First-principles data

Formula & Symmetry & Theory & Formation energy [eV per atom] \\
\hline
IrNi & #221 & MACE-MPA-0 (machine-learned potential) & 0.17 \\
AuCoPSr$_2$ & #123 & r2SCAN & -0.49 \\